| Formula | Space group | System | Functional | Strain energy E$_{s}$ [meV atom⁻¹] | Mean in-plane stress σ$_{∥}$ (positive = tensile) [GPa] |
|---|---|---|---|---|---|
| cadmium metagermanate (CdGeO$_{3}$) | R$\bar{3}$c | +1% biaxial strain in the (0001) plane | MACE-MPA-0 (machine-learned potential) | 2.704 | 3.949 |